Computed values

With PBE, we obtain for rhombohedral RuNiAl4 intermetallic (space group R-3m) a near-Fermi-level density of states (DOS, window half-width ≈ 0.2 eV) of 0.547 states/eV per atom.